Calculated properties

## tantalum cobalt boride (Ta3CoB5) (R32, No. 155)
DFT-r2SCAN results
crystallographic density Dx: 12.30 g/cm³
E_compound − E_competing phases: 70 meV atom⁻¹
atomization energy per atom: 7.27 eV/atom
DOS at EF: 0.24 per eV per atom

## NH4NaLi2Lu3Be2F17 (R3)
PBE0 results
ΔEf: -3.13 eV/atom